DFT results

Task: estimate the r²SCAN+rVV10 result for CuPtPd2 in P4/mmm.
Answer: volume 14.1 Å³/atom